DFT results

Compound, Space group, Case, Functional, Remark, Cleavage energy [J m⁻²]
Hf3S4Se2, P31m, "2D form, 3-layer slab", r²SCAN+D3(BJ), -, 0.3
HfZr3Se8, R-3m, "sheet, 3 layers", rVV10, -, 0.4
zinc rhenium oxide (ZnRe2O8), P-3m1, "2D form, 2-layer slab", rev-vdW-DF2, -, 0.3
sodium palladium chloride (Na2PdCl6), R-3, "2D form, 4-layer slab", SevenNet-0+D3(BJ) (machine-learned potential), -, 0.3
MoSSe, R3m, "sheet, 2 layers", optB88-vdW, -, 0.4
WSTe, Pm, "sheet, 2 layers", HSE06+D3, -, 0.4
ZrSSe, P2/m, "2D form, 3-layer slab", r²SCAN+D3(BJ), -, 0.4
Bi2O2BrI, P4mm, "2D form, 2-layer slab", rVV10, -, 0.4
Sn2PtS5Se, Cm, "sheet, 2 layers", PET-MAD-S 1.6+D3(BJ) (machine-learned potential), -, 0.4
Ge2SbSe3, P21/m, "sheet, 2 layers", rVV10, -, 0.5
ordered PtS1.5Se0.5, Cm, "2D form, 2-layer slab", r²SCAN+D3(BJ), -, 0.5
Ni5SiSe2, I4/mmm, "2D form, 1-layer", r²SCAN+D3(BJ), -, 0.6
HfZr3S8, P2/m, "sheet, 2 layers", r²SCAN+D3(BJ), -, 0.4
titanium cobalt selenide (TiCo2Se3), P21/m, "2D form, 1-layer", r²SCAN+rVV10, -, 0.3
NaOsOCl4, C2/m, "2D form, 1-layer", rev-vdW-DF2, doubtful, 0.2
InGa5Te4S2, Cm, "2D form, 1-layer", rVV10, -, 0.3
BaSbSe2F, P21/c, "2D form, 2-layer slab", rVV10, -, 0.5
alpha-SnO, -, "2D form, 3-layer slab", rev-vdW-DF2, -, 0.4
Ge3S2I2, C2/m, "2D form, 2-layer slab", rVV10, -, 0.4
Sn2Ge2S3Se5, Pm, "2D form, 3-layer slab", PET-MAD-S 1.6+D3(BJ) (machine-learned potential), -, 0.3
HfTeSe4, C2/m, "2D form, 2-layer slab", PET-OMat-S+D3(BJ) (machine-learned potential), -, 0.4
MoSeTe, Imm2, "sheet, 2 layers", r²SCAN+rVV10, -, 0.4
GeP, R-3m, "2D form, 3-layer slab", rVV10, -, 0.4
ordered MoS1.5Se0.5, Pmc21, "2D form, 4-layer slab", HSE06+D3, -, 0.4